Computed values

Sr3SiS (P3m1), at 2 GPa by DFT-PBEsol => change in cell volume -9.882 %
SrCaHf2O6 (P4/mmm), at 6 GPa by DFT-PBE => change in cell volume -3.321 %